orthorhombic Sr2CeO4 [Pnma, no. 62] was studied in HSE06, where its highest vibration at Γ, without the longitudinal shift, in HSE06 equals 665 cm⁻¹, its strength of the strongest infrared line in HSE06 equals 1000 km/mol per formula unit, its strength per volume of all the infrared lines in HSE06 equals 49.85 km/mol per Å³ and its share of the strongest infrared line in the strength of all, in HSE06 equals 17 %.
Within HSE06, CdIn3AsSe4 [C2221] is found to have a least vertical distance from the electrons' band to the next, near its edge, in HSE06, up to 5 eV of 1.55 eV.
trigonal SnBi2 [P-3m1, no. 164] was studied in r2SCAN+rVV10, where its shear modulus equals 22 GPa and its Young's modulus equals 58 GPa.
Within HSE06, rhombohedral Li2Ca3O4 [R-3m, no. 166] is found to have a volume of 12 Å³ per atom.